Computed values

* CaLi$_4$AsP in P2/m: DFT (PBEsol) average distance between P and its 10 nearest neighbours 2.743 Å, average distance between As and its 10 nearest neighbours 2.772 Å